Computed values

ordered AgInTe0.5S1.5 (C2) | r2SCAN+rVV10 | heat of formation -0.48 eV/atom
AsTe3Zr3 (P6_3/m) | DFT-PBEsol | heat of formation -1.03 eV/atom
NTaZr (P4/nmm) | DFT-r2SCAN | heat of formation -1.27 eV/atom
AgScSe2 (P-3m1) | DFT-r2SCAN | heat of formation -1.28 eV/atom
orthorhombic palladium disulfide | optB86b-vdW | heat of formation -0.31 eV/atom; vs experiment: formation enthalpy = -18.7 kcal/mol, or -0.27 eV/atom (298 K)
Ca27(SeO)(O2)26 (I4mm) | DFT-r2SCAN | heat of formation -2.05 eV/atom
BiO6SbW (C2) | HSEsol | heat of formation -1.70 eV/atom
As2MoV (Pmc2_1) | DFT-r2SCAN | heat of formation -0.45 eV/atom
BPd3Yb (Pm-3m) | DFT-r2SCAN | heat of formation -0.60 eV/atom
GeSb4Se4 (P-3m1) | DFT-r2SCAN | heat of formation -0.17 eV/atom
Zr2Rh5Si3 (Cmc21) | DFT-r2SCAN | heat of formation -1.00 eV/atom
Rh5Sc2Te (Pbam) | DFT-r2SCAN | heat of formation -0.82 eV/atom